Crystal & Space group & Method & Result \\
\hline
Pa2SnS6 & C2/c & HSE06 & calculated least direct gap 2.23 eV; calculated band gap with spin-orbit coupling 2.05 eV; calculated least direct gap with spin-orbit coupling 2.13 eV \\
Hf4NiP & P4/mcc & r²SCAN & mean Bader charge (Hf) 0.81 e; mean Bader charge (Ni) -1.63 e; mean Bader charge (P) -1.63 e \\
Sc3Cu3Ge2Si & P-62m & r²SCAN & electrons per atom (filled shells, Ge 4p) 3.5; band centre from the Fermi level (filled shells, Ge 4p) -2.99 eV; electrons per atom (filled shells, Si 3p) 3.6; band centre from the Fermi level (filled shells, Si 3p) -3.33 eV \\
TiSnO4 & Cm & r²SCAN & electron density of states mass 1.4 m_e; effective density of conduction states at 300 K 4.3e+19 per cm³; distance to the next conduction band 0.47 eV; hole mass 1.7 m_e; hole density of states mass 1.7 m_e; effective density of valence states at 300 K 5.5e+19 per cm³ \\